Formula  Symmetry  Functional  Result
PdCd2  No. 62  r²SCAN  share of sunlight that a flat surface absorbs 25 %; plasmonic quality −ε1/ε2 at 633 nm 1.53; reflectance at 633 nm 77 %; transmittance of daylight through a film 10 nm thick 43 %
PtWN2  No. 187  r²SCAN  density 14.51 g/cm³; energy above competing phases 106 meV/atom; cohesive energy 6.07 eV/atom; states at Fermi level 0.70 per eV per atom